Task: estimate the PBEsol result for Ag₂MgTeSe₄ (space group Cmmm).
Answer: mean atomic volume 22 A^3/atom

Q: What does r2SCAN give for WNaF₆ (space group Fm3̄m) (remark: doubtful: the average over energy may be far from the value at the Fermi level itself, and can even change the other way)?
A: The mean density of states in a window of roughly ±0.2 eV centred on EF is 1.852 states/eV per atom.